Simulation summary

Within HSE06, the (100) face of BaCuSF (barium copper sulfide fluoride) [P4/nmm] (4.0-Å-thick slab) is found to have an average nearest-neighbor distance ⟨dNN⟩ of 2.422 Å, a slab thickness d between the centres of the outermost atoms of 2.542 Å and a minimum nearest-neighbour distance of 2.320 Å.
Within r2SCAN, Zr3Ti3GaSb2 [P-62m] is found to have a mean density of states in a window of roughly ±0.4 eV centred on EF of 0.506 states/eV per atom.
Within vdW-DF3-opt2, a Sc3Se(001) slab [Cmcm] (8.5-Å-thick slab) is found to have an E_vac − EF of 3.37 eV.
Within r2SCAN+rVV10, a Cd5S4Se(100) slab [I-4] (9.3-Å-thick slab) is found to have a specific surface energy of 0.92 J m-2.
a Cu2AgAu(110) slab [Pmmm] (8.8-Å-thick slab) was studied in HSE06 (remark: doubtful: it includes the strain energy of another functional's geometry), where its specific surface energy equals 1.01 J m-2.
Within PBEsol, the (100) surface of ZrNiGe [Pnma] (9.8 Å film) is found to have a mean density of states in a window of roughly ±0.2 eV centred on EF of 0.603 states/eV per atom.
The (100) face of TiB (titanium monoboride) [Cmcm] (8.1-Å-thick slab) was studied in HSEsol (remark: doubtful: it includes the strain energy of another functional's geometry), where its specific surface energy equals 3.69 J m-2.
Mg-site Sn in GaIn9Mg2 [P4/mmm] (substitution level 1/4) was studied in LDA, where its mean density of states in a window of roughly ±0.4 eV centred on EF equals 0.432 states/eV per atom.
Within PBEsol, a GaVO2(11-20) slab [R-3m] (8.3-Å-thick slab) is found to have a specific surface energy of 0.98 J m-2.
Au-site Hg (site 2 of 2) in Au2PtIrBa6 [R3] (7.14% Hg-doped) was studied in r2SCAN, where its mean density of states in a window of roughly ±0.4 eV centred on EF equals 0.643 states/eV per atom.
PoHgSe2 [C2/m] was studied in r2SCAN+D3(BJ), where its harmonic average of the effective mass of holes over crystal directions equals 0.549 m₀.
Within r2SCAN, a PdRh2La2(100) slab [P4/mbm] (7.4-Å-thick slab) is found to have an average nearest-neighbor distance ⟨dNN⟩ of 2.656 Å, a slab thickness d between the centres of the outermost atoms of 5.942 Å and a minimum nearest-neighbour distance of 2.603 Å.
CdPb2S3 [Immm] was studied in WC, where its calculated bandgap equals 0.46 eV.
Ti3C2N [Immm] was studied in SevenNet-0 (machine-learned potential), where its incompressibility equals 278 GPa.
Ta2FeS6 [Cm] was studied in DD-RSH-CAM, where its calculated bandgap equals 2.03 eV.
Within vdW-DF2, delta-TaNO is found to have a calculated bandgap of 1.65 eV. When TaNO (P21/c) is measured, the band gap is 2.5 eV (approximate value).
Within HSE06, BiAu2NaRb3Sb [Pm] is found to have a calculated bandgap of 1.22 eV.
an AlCr5(110) slab [P4/mmm] (6.1-Å-thick slab) was studied in r2SCAN (remark: doubtful), where its specific surface energy equals 2.35 J m-2.
O-site S (next to 1 P) in VY2PO8 [I-4m2] (substitution level 1/24) was studied in rev-vdW-DF2 (remark: doubtful: it includes the strain energy of another functional's geometry), where its substitutional energy equals 4.20 eV.
Si-site W in full-Heusler FeCo2Si (substitution level 1/8) was studied in r2SCAN, where its mean density of states in a window of roughly ±0.4 eV centred on EF equals 0.480 states/eV per atom, its spin polarization near the Fermi level equals -17.63 %, its total magnetization of the cell equals 46.54 μB and its max. atomic spin moment ms equals 3.079 μB.
PdTi5 [Cmmm] was studied in HSE06, where its mean density of states in a window of roughly ±0.4 eV centred on EF equals 0.859 states/eV per atom.
a Ni3Rh2(001) slab [Immm] (19.2-Å-thick slab) was studied in HSE06 (remark: doubtful: it includes the strain energy of another functional's geometry), where its specific surface energy equals 1.35 J m-2.
A neutral W vacancy defect in Ni4Co3W [I4/mmm] (pure-element reservoirs, 32-atom supercell) was studied in PBEsol, where its formation enthalpy equals 2.00 eV.
Within v2-sregTM, a neutral Si vacancy defect (site 4 of 7) in SnSi7C2 [Cm] (30-site supercell) (remark: doubtful: a missing or small moment may come from starting with too little spin, or none) is found to have a mean density of states in a window of roughly ±0.4 eV centred on EF of 0.204 states/eV per atom.
Within HSE03, a Ba2GeO2Te2(010) slab [P21/m] (6.4-Å-thick slab) is found to have an ionisation energy of 5.43 eV.
Within mBEEF, a Na2KCsTe2(10-10) slab [P-3m1] (9.3-Å-thick slab) is found to have an electron affinity χ of 2.52 eV.
Within PBEsol, Ni3CoFe4B4 [Amm2] is found to have a mean density of states in a window of roughly ±0.4 eV centred on EF of 0.776 states/eV per atom, a spin polarization near the Fermi level of -21.10 %, a max. atomic spin moment ms of 1.788 μB and an alloy formation enthalpy from the Amm2 parent compounds Co5Ni3B4 and Fe5Ni3B4 of -3.184 meV per atom.
Al substituting for Ga (7-fold site) in Ba4Ga2O [P21/m] (1 in 8) was studied in PBEsol, where its mean density of states in a window of roughly ±0.4 eV centred on EF equals 0.779 states/eV per atom.
Within PBEsol, NiIrO4 [I41md] (remark: doubtful) is found to have a net magnetization of 0.11 μB/atom.
Within PBEsol, Zn-site Au in AlZnCa [C2/m] (substitution level 1/12) is found to have a mean density of states in a window of roughly ±0.4 eV centred on EF of 0.476 states/eV per atom.
Within PBEsol, CdCu2GeTe4 [C2] is found to have a lattice parameter a of 8.613 Å, a lattice parameter b of 12.15 Å, a lattice constant c of 6.089 Å, a density ρ of 6.058 g/cm³, an average nearest-neighbor distance ⟨dNN⟩ of 2.588 Å and a Cd–neighbour distance averaged over the 4 closest atoms of 2.787 Å. As measured, CdCu2GeTe4 (stannite, I-42m) has a density of 6.12 g/cm³ (300 K, X-ray).
Within r2SCAN, a Zn2Hg2CdTe5(100) slab [C2] (20.0-Å-thick slab) is found to have an electron affinity χ of 4.47 eV.